formula, symmetry, system, method, remark, result
rhombohedral Bi₆IrO₁₂, "R3̄, #148", "(112̄0) face, Bi-terminated, with O and BiO beneath", DFT-r2SCAN, -, tensile surface stress averaged over directions 0.4 N/m
rhombohedral YBiO₃, "R3c, #161", Bi_Y, DFT-HSE06, further charges may be stable, transition level above valence band (+2/0) 1.27 eV; transition level below conduction band (+2/0) 3.03 eV
monoclinic palladium diphosphide, "C2/c, #15", "(110) face, terminated by a half layer of Pd, with P beneath, from the bulk band edges", DFT-r2SCAN, -, ionization potential 4.9 eV
trigonal La₆Ti₃S₁₄, "P3, #143", "(011̄1) face, LaS-terminated, with LaS and S beneath", DFT-r2SCAN, -, work function 2.7 eV
Cu2MgSnTe4, I-42m, Zn on Cu's site, r²SCAN+rVV10 with HSE06 band edges, -, transition level above valence band (+1/0) 0.90 eV; transition level below conduction band (+1/0) 0.03 eV
tetragonal calcium molybdenum oxide, "I4₁/amd, #141", "(110) face, terminated by 2 O, with CaMo beneath, from the bulk band edges", DFT-HSE06, -, electron affinity 3.7 eV
tetragonal Sc₂Mg₂AgAu₂Zn, "P4̄m2, #115", "(001) face, terminated by a half layer of AgAu, with ScMg beneath", DFT-r2SCAN, -, surface energy 1.4 J/m2
monoclinic gallium sesquitelluride, "P2₁/c, #14", -, r²SCAN+rVV10, -, layer electron affinity 3.57 eV; layer thickness between outermost nuclei 4.58 Å; layer spacing in the crystal 7.14 Å; shortest contact between layers 4.00 Å
kesterite-type Ag₂ZnGeSe₄, -, Zn_Ge, r²SCAN with HSE06 band edges, further charges may be stable, unpaired electrons (charge 0) 2; unpaired electrons (charge -1) 1; unpaired electrons (charge -2) 0.00
tetragonal copper aluminium ditelluride, "I4̄2d, #122", Al_Te, DFT-HSE06, -, transition level above valence band (+1/0) 0.47 eV; transition level below conduction band (+1/0) 1.79 eV; transition level above valence band (0/-1) 1.13 eV; transition level below conduction band (0/-1) 1.13 eV; transition level above valence band (-1/-2) 1.74 eV; transition level below conduction band (-1/-2) 0.53 eV
tetragonal praseodymium oxide bromide, "P4/nmm, #129", O_Br, r²SCAN+rVV10 with HSE06 band edges, -, unpaired electrons (charge +1) 0.00; unpaired electrons (charge 0) 1; unpaired electrons (charge -1) 0.00
Ti₃Al₀.₅In₀.₅C, "Pm3̄m, #221", disordered solid solution, DFT-r2SCAN, -, mixing energy -2.3 meV/atom; interaction parameter -0.046 eV per shared site; density 5.08 g/cm³; volume above Vegard's law 0.0 %